Q: What does r²SCAN+rVV10 give for TlSnNb2S4 (space group Pmm2)?
A: The total magnetic moment per atom is 0.00 μB/atom.

Q: What does r²SCAN give for La4Pt6O19 (space group P-3m1) (remark: the magnetic order is undecided)?
A: The maximum local moment m_max is 0.32 μ_B, the saturation magnetic polarisation Js is 0.06 T, the magnitude of the spin polarisation P at the Fermi energy is 70 % and the energetic preference for ferromagnetism over the lowest-lying alternative ordering is 0.0 meV per magnetic atom.

Q: What does r²SCAN give for KYZrO4 (space group Pmmn)?
A: The average volume per atom is 17.6 Å³ per atom.

Task: estimate the r²SCAN result for HfZrC (space group P3m1).
Answer: crystallographic density Dx 9.20 g/cm^3, cohesive energy 7.26 eV per atom and DOS at the Fermi level 0.526 per eV per atom

Q: What does r²SCAN give for Ti2Ru4SnGe (space group I41/amd)?
A: The modulus of rigidity is 127 GPa and the E is 322 GPa.

Task: estimate the r²SCAN result for BiMgZnVO6 (space group P2_1/m).
Answer: r2SCAN high-frequency relative permittivity 4.11

Q: What does r²SCAN give for monoclinic Gd4Al2O9 (remark: the magnetic order is undecided)?
A: The maximum local moment m_max is 6.86 μ_B, the saturation magnetic polarisation Js is 0.00 T and the energetic preference for ferromagnetism over the lowest-lying alternative ordering is -3 meV per magnetic atom.

Task: estimate the GGA-PBEsol result for Mo7Tc2Pb (space group P4/nmm).
Answer: total magnetic moment per atom 0.00 μB/atom